First-principles data

With RPBE//rev-vdW-DF2, we obtain for the elementary step CHCO* + * → CHC* + O* on Ir(111) (remark: not checked against measurements) a Δ_rE for separately adsorbed species of 0.95 eV.